r2SCAN predicts that V_O near the Al₂O₃/GaN(0001) interface (1.1 Å inside the amorphous Al₂O₃ from interface 1, where it meets the Ga face (0001) of GaN, site with bonds to 2 Al and 1 Ga) (remark: one site in one model; a metastable level in HSE06; includes a wider rearrangement of the stack; not converged with the cell's size; a lower structure may be missing; the same calculation in HSE06 missed its lab check) has a thermodynamic charge transition level ε(+2/+1) referenced to the GaN valence band maximum of 1.85 eV.

HISS gives a Ga dangling bond (backed by three N) near the interface of Si3N4 on the polar faces of GaN (0.6 Å into the GaN from interface 1, the Ga face, (0001), of GaN against Si3N4) (remark: one site in one model; the defect moves or rebonds away from this site; the same calculation in HSE06 failed its lab check on Si and SiC) a thermodynamic charge transition level ε(+1/-1) referenced to the GaN valence band maximum of 2.90 eV.

TASK predicts that H_i at the SiO₂/GaN interface for both polarities of GaN (a-SiO₂ on N-face GaN(000-1), interface 2, 3.6 Å into the a-SiO₂, 1 O neighbours for q = +1, 1 Ga for q = -1) (remark: one site in one model; includes a wider rearrangement of the stack; the same calculation in HSE06 missed its lab check) has a thermodynamic charge transition level ε(+1/-1) referenced to the GaN valence band maximum of 2.52 eV.